First-principles data

compound; system; functional; remark; 0 K thermochemical limit for the reaction [eV]
gas-phase dissociative electron attachment e⁻ + Pd(OH)(hfac) → Pd(hfac)⁻ + OH; hfac: hexafluoroacetylacetonato; B2GP-PLYP-D3(BJ)//ωB97X-D3(BJ); not checked against measurements; 0.37
gas-phase dissociative ionization e⁻ + SbMe2(OSiMe3) → SbMe(OSiMe3) + CH3⁺ + 2 e⁻; -; CCSD(T)//ωB97X-D3(BJ); not checked against measurements; 12.34
gas-phase dissociative ionization e⁻ + Co(CO)(NO)(NMe3) → Co(CO)(NMe3) + NO⁺ + 2 e⁻; -; PBE0-D3(BJ)//ωB97X-D3(BJ); not checked against measurements; 11.44
gas-phase dissociative ionization e⁻ + S(OEt)2 → S(OEt)⁺ + OEt + 2 e⁻; -; ωB97M-V//ωB97X-D3(BJ); "not checked against measurements; a structure keeps a stray imaginary mode"; 11.34
NbF4 + tBu⁺ fragmentation channel of gaseous Nb(tBu)F4 under electron impact, with 2 e⁻ outgoing; -; ωB97M-V//ωB97X-D3(BJ); not checked against measurements; 8.58
gas-phase dissociative attachment Rh(CO)(NH3) + e⁻ → CO + Rh(NH3)⁻, with Rh(NH3)⁻ held together only loosely; -; ωB97M-V//ωB97X-D3(BJ); not checked against measurements; 2.18
gas-phase dissociative ionization e⁻ + B(SMe)3 → B(SMe)2 + SMe⁺ (rearranged) + 2 e⁻; -; PBE0-D3(BJ)//ωB97X-D3(BJ); not checked against measurements; 12.13
gas-phase dissociative electron attachment e⁻ + ZrH(iPr)3 → Zr(iPr)3 + H⁻; -; PBE0-D3(BJ)//ωB97X-D3(BJ); not checked against measurements; 2.55
gas-phase dissociative electron attachment e⁻ + YCp2(SiH3) → YCp(SiH3) + Cp⁻; -; r2SCAN-D4//ωB97X-D3(BJ); not checked against measurements; 2.83
gas-phase dissociative electron attachment e⁻ + TiH(vinyl)3 → Ti(vinyl)3⁻ (rearranged) + H; -; B2GP-PLYP-D3(BJ)//ωB97X-D3(BJ); "not checked against measurements; a ground state's spin is unsure"; 2.10
appearance of Cl⁺ from gaseous TiCl4(AsH3) under electron impact (co-products: TiCl3(AsH3) + 2 e⁻); -; CCSD(T)//ωB97X-D3(BJ); "not checked against measurements; some of this molecule's thresholds have a large triples correction"; 16.34
gas-phase dissociative electron attachment e⁻ + CrO2(NEtMe)2 → CrO2(NEtMe)⁻ + NEtMe; -; PBE0-D3(BJ)//ωB97X-D3(BJ); "not checked against measurements; the double hybrid and the other functionals disagree"; 0.17
e⁻ + GeH3(hmds) → GeH3 + hmds⁻ (gas-phase DEA); hmds: bis(trimethylsilyl)amido; B2GP-PLYP-D3(BJ)//ωB97X-D3(BJ); not checked against measurements; 1.31
the gas-phase dissociative ionization e⁻ + ScCl2(OtBu) → ScCl(OtBu)⁺ + Cl + 2 e⁻; -; r2SCAN-D4//ωB97X-D3(BJ); not checked against measurements; 11.35
gas-phase dissociative electron attachment e⁻ + P(SiMe3)Cl2 → PCl2⁻ + SiMe3; -; PBE0-D3(BJ)//ωB97X-D3(BJ); not checked against measurements; 1.33
gas-phase dissociative ionization e⁻ + MnCp(CO)(NCMe) → MnCp(NCMe)⁺ (rearranged) + CO + 2 e⁻; NCMe: acetonitrile; PBE0-D3(BJ)//ωB97X-D3(BJ); "not checked against measurements; a ground state's spin is unsure"; 5.62